Computed values

formula, case, method, remark, ω_harm [cm⁻¹]
a-SiO2 (4.1 OH/nm²), "band of the O-H stretch of hydrogen-bonded OH bonded to Si (the 3rd highest in wavenumber of 3 such; one mode per cell) at the reacting site after the step O-H* + SiMe3(OEt) → O-SiMe2(OEt)* + CH4, in-plane cell area of 1.5 nm²", rev-vdW-DF2, "such values missed their lab check in r2SCAN+rVV10; one small patch, and a learned potential made the glass; the product may have lower forms", 3047